According to r2SCAN, ZrPdPt4 (Cmcm) has a real part of the dielectric constant at a wavelength of 633 nm of 0.84 and an Im(ε) at 633 nm of 25. At the r2SCAN level, orthorhombic CaAgAl$_{3}$ intermetallic (Cmcm) shows a lightness (L*) of 79, a color coordinate a* of 2, a b* of -2 and a colour coordinate C* (CIELAB) of 3. At the r2SCAN level, monoclinic BaCaAmSbO$_{6}$ (C2/c) shows an E$_{VBM}$ − E$_{VBM}$(opposite spin) of 2.49 eV and a width of the fully spin-polarized energy window above the CBM of 1.54 eV. At the r2SCAN+rVV10 level, hexagonal yttrium palladium antimonide (Y$_{6}$PdSb$_{2}$) (P$\bar{6}$2m) shows a first-neighbor distance r(Y–Pd) of 2.89 Å and a first-neighbor distance r(Y–Sb) of 3.21 Å. According to r2SCAN+rVV10, monoclinic thallium scandium neptunium selenide (Tl$_{2}$ScNpSe$_{4}$) (P2/m) has a maximum local spin magnetic moment μ$_{spin}$ within a sphere of 3.68 μ_B. At the r2SCAN level, cubic manganese tantalum selenide (MnTa$_{4}$Se$_{8}$) (F$\bar{4}$3m) shows a maximum local spin magnetic moment μ$_{spin}$ within a sphere of 4.19 μ_B. At the r2SCAN level, monoclinic barium gallium germanide (Ba$_{3}$Ga$_{4}$Ge$_{4}$) (C2/m) shows an average imaginary part of the interband relative permittivity (800–2500 nm) of 22. At the r2SCAN+rVV10 level, orthorhombic RbGeBr$_{3}$ (Pna2$_{1}$) shows a barycentre of the filled part of the Br 4p band referenced to the valence band edge E$_{v}$ of -2.80 eV. According to r2SCAN, tetragonal Gd1 Ir2 La1 O2 P2 (P4mm) has a cell volume per atom of 16.6 A^3/atom. According to r2SCAN, monoclinic silver molybdenum oxide (Ag$_{2}$MoO$_{5}$) (C2/c) has a molybdenum electric field gradient (V$_{zz}$) of -3.89 ×10²¹ V/m², a (V$_{xx}$ − V$_{yy}$)/V$_{zz}$ at the Mo site of 0.86, a Mo quadrupolar coupling magnitude of 2.07 MHz and a frequency of the uppermost Mo NQR line of 0.560 MHz. At the r2SCAN+rVV10 level, trigonal RhAsCl$_{2}$ (P3m1) shows a theoretical E$_{g}$^dir of 1.91 eV. At the r2SCAN level, tetragonal TaNb$_{14}$Mo intermetallic (P4/mmm) shows a reflectance at a wavelength of 450 nm of 58 %, a reflectance at a wavelength of 550 nm of 55 %, a reflectance at a wavelength of 633 nm of 56 % and a reflectance at a wavelength of 650 nm of 56 %. According to r2SCAN, rhombohedral VNi$_{6}$ intermetallic (R$\bar{3}$m) has an average net Bader charge per V atom of 1.16 e and an average net Bader charge per Ni atom of -0.19 e. At the r2SCAN level, trigonal rubidium copper oxide (RbCu$_{3}$O$_{2}$) (P$\bar{3}$m1) shows a modulus of rigidity (G) of 9.1 GPa, a modulus of elasticity in tension of 23.7 GPa, a lateral contraction ratio ν of 0.31, a volumetric mass density of 4.38 g/cm3, a bulk modulus of 19.0 GPa and an A^U of 1.5. According to r2SCAN, HfNi6Ga6 (Immm) has a magnitude of m$_{s}$(Ni) with SOC of 0.21 μ_B and a net spin moment μ$_{S}$ from a spin-orbit calculation of 1.22 μB per formula unit. At the r2SCAN level, Ni5PdP2 (Immm) shows a modulus of rigidity (G) of 63.5 GPa, a modulus of elasticity in tension of 172 GPa, a lateral contraction ratio ν of 0.35, a volumetric mass density of 8.23 g/cm3, a bulk modulus of 191 GPa and an A^U of 1.1.